{"compound": "W_2 cluster supported on bare rutile TiO2(110)", "system": "lowest form found, unreacted with the surface", "method": "HSE06+D3(BJ)//r²SCAN+rVV10", "remark": "the same calculation in r2SCAN+rVV10 missed its lab check; rests on an intact structure that is metastable against reacting with the surface; depends on the slab's thickness", "average binding energy per atom of the supported cluster, free-atom reference (positive = bound) [eV]": 4.63}